Calculated properties

Calculations on the gas-phase ion-pair formation e⁻ + SiCl3(dmae) → SiCl2(dmae)⁺ + Cl⁻ + e⁻ (dmae: 2-dimethylaminoethoxo) with PBE0-D3(BJ)//ωB97X-D3(BJ) (remark: not checked against measurements) yield a thermochemical threshold energy at 0 K of 5.76 eV.
Calculations on gaseous TeO(OH)⁻ (anion of: hydroxooxotellurium) with ωB97M-V//ωB97X-D3(BJ) yield a ground-state spin multiplicity of 1.
With BEEF-vdW on rev-vdW-DF2 geometries, we obtain for an ordered monolayer of the alkene C8H3F5 (Si-H* + R-CH=CH2 → Si-CH2CH2R*, R = pentafluorophenyl) on Si(100)-(2×1), with one H on each dimer atom (3.38 molecules per nm², 2 per cell) (remark: this kind of calculation missed its lab check; such changes were mostly too negative) a change in work function on coating (the step in the vacuum level, with no band bending) of 0.89 eV.
With r²SCAN, we obtain for an O atom (bonded to 2 In and 2 Zn; 3.91 Å from the defect) at interstitial H (charge +1; as a hydroxyl; nearest metals Zn at 2.5 Å, Ga at 2.6 Å, Zn at 2.6 Å, In at 2.6 Å and In at 2.8 Å) in amorphous InGaZnO4 of low density (4.75 g/cm³) (remark: not checked against measurements; a learned potential made the glass; without the cell's charged background, about 0.2 eV higher per unit of positive charge; with the core hole its sign may differ) an initial-state O 1s binding-energy shift (relative to its element's mean in the defect-free film) of -0.22 eV and an initial-state O 1s binding-energy shift (relative to the same atom without the defect) of 0.08 eV.
Calculations on gas-phase dissociative attachment (e + SnF4(PH3) → PH3 + SnF4⁻) with B2GP-PLYP-D3(BJ)//ωB97X-D3(BJ) (remark: not checked against measurements) yield a thermochemical threshold energy at 0 K of -1.84 eV.
With PBE0-D3(BJ), we obtain for the gas-phase reaction Ti(OMe)3(OiPr) → Ti(OMe)2(OiPr) + OMe (remark: not checked against measurements) a bond dissociation enthalpy at 298 K of 372.3 kJ/mol and a reaction entropy at 298 K and 1 bar of 190 J/(mol K).
With rev-vdW-DF2, we obtain for cyclo-CH(SiCl)CHCHCHCH/CoSi(100) (Co/Si termination) a net Bader charge on the adsorbate of -0.11 e, a work function change on adsorption (one adsorbate per 1.17 nm²) of -0.35 eV and a highest harmonic wavenumber of the adsorbate of 3124 cm-1.
With transition-state theory on optB88-vdW//r2SCAN+rVV10, we obtain for the reaction imidazole → N2C3H3* + H* (by N-H scission, opening one of the surface's Si-O bonds) on amorphous SiO2 with 4.1 OH/nm² (1.45 nm² cell, gas at 10 Pa) (remark: r2SCAN+rVV10 missed its lab check on sticking probabilities; one patch of a glass that a learned potential made; the slab has a lower form; with estimated vibrations) a log10 of the rate constant of the reaction from the adsorbed state in s⁻¹ (250 °C) of -10.1.
Calculations on the gas-phase silylation reaction NbF5 + SiH4 → Nb(SiH3)F4 + HF with ωB97M-V//ωB97X-D3(BJ) (remark: not checked against measurements) yield an activation enthalpy at 298 K (from separated reactants, singlet path) of 175.0 kJ/mol.
With RPBE, we obtain for Cl at the asymmetric 31° grain boundary (-5 -3 4)/(-3 2 1) in θ-CuAl2 (lowest arrangement found, 3.63 solute atoms per nm²) (remark: not checked against measurements; the solute changed the boundary's structure) a segregation energy from its most stable site in bulk CuAl2 (negative if bound) (mean per solute atom) of -1.78 eV.
With r2SCAN+rVV10, we obtain for polar orthorhombic (Pca21) ZrO2 with Ge on 12.5% of the cation sites, with the dopants filling adjacent cation planes in turn, normal to the polar phase's a axis (stress-free, Zr28Ge4O64 cell, uniform polarization reversal through the tetragonal structure) (remark: this method missed its lab check; real films switch at far lower fields) an intrinsic coercive field from the path's steepest slope (forward) of 24.4 MV/cm and an intrinsic coercive field from the path's steepest slope (backward) of 17.3 MV/cm.
With rev-vdW-DF2, we obtain for Sc(Me-amd)2 adsorbed on Al/Sc-terminated Al3Sc(111) (Me-amd: N,N'-dimethylacetamidinate) a net Bader charge on the adsorbate of 0.34 e, a work function change on adsorption (one adsorbate per 2.03 nm²) of -0.83 eV and a highest harmonic wavenumber of the adsorbate of 3062 cm-1.
With PBEsol on r2SCAN+rVV10 geometries, we obtain for a polar o-phase (Pca21) HfO2 (001) film with 6 layers of metal ions and vacuum on both sides (polar axis c, with 2 × (OH⁻ added on the positive face and H⁺ added on the negative face) per 26 Å² cell, faces named by its polarization as cut) (remark: not checked against measurements; the film left that phase as it relaxed, and what it became depends on the search; rough, as the bare film leaves this phase) an energy change from the bare film (per pair of charges put on the faces, taking up H2O, negative if favorable) of -2.033 eV.
With HSE, we obtain for Si on C's site near the interface of SiO2 on 4H-SiC(11-20) (2.0 Å into the 4H-SiC from interface 2, at a site bonded to 4 Si) (remark: one site in one model; includes a wider rearrangement of the stack; not converged with the cell's size; its depth differs with its charge; this method missed its lab check; includes rebonding) a mass-weighted displacement ΔQ between the charge states (+2/0) of 23.1 amu^½ Å.
Calculations on the Σ = 9 (5 5 11)_1/(1 1 13)_2 asymmetrical tilt boundary about [1-10] in f.c.c. aluminum with r²SCAN (remark: not checked against measurements; may depend on the cell's size) yield a work of separation of 1.71 J/m².
Calculations on an O atom (bonded to 3 Ga at 1.86 to 1.92 Å) (the highest in coupling of 3 such) in a-Ga-Zn-O (cation ratio Ga:Zn = 2:1) (defect-free, quenched sample 1) with r2SCAN with semicore states (remark: such values missed their lab check; a learned potential made the glass) yield a quadrupole coupling C_Q of ¹⁷O of 6.47 MHz.